Calculations on initially clean Ru(101̄0) after adsorption of 6.5 I atoms per nm² (0.92 nm² slab cell) with r2SCAN+rVV10 (remark: from a provisional projection; its electronic state is in doubt; r2SCAN+rVV10's magnetism here may be an artefact) yield a mean I-Ru ICOHP (added I bonded to 3 Ru) of -1.71 eV and a mean I-Ru bond order ICOBI (added I bonded to 3 Ru) of 0.30.